Computed values

[GGA-PBEsol] Al2 Co4 Nb1 Ti1 (No. 25), +2% uniaxial strain along [001]: longest distance from Ti to its first shell of neighbours = 2.755 Å, mean transverse strain = -0.754 %